DFT results

ωB97X predicts that Pd substituting for Cu in CuPN2 [I-42d] (1 in 16) has a calculated widest gap in the density of states around EF of 7.542 eV, a calculated E_gap (HOMO-LUMO) of 7.542 eV, a cell spin magnetic moment of 1 μ_B and a largest local spin magnetic moment μ_spin of 0.761 μ_B. GAM gives a neutral Tl vacancy defect in Lu5 Tl3 [P6_3/mcm] (32-atom simulation cell) a density of states within about 0.4 eV of the Fermi energy of 1.027 states/eV per atom. r²SCAN predicts that Br1 Cl1 O8 Sb4 Y2 [I4/mmm] has an effective mass of electrons of 0.27 m_0. PET-MAD-S 1.6 (machine-learned potential) gives an ordered PdIn0.5Ga0.5(110) slab [P4/mmm] (slab thickness = 8.7 Å) a surface energy of 0.9 J m⁻².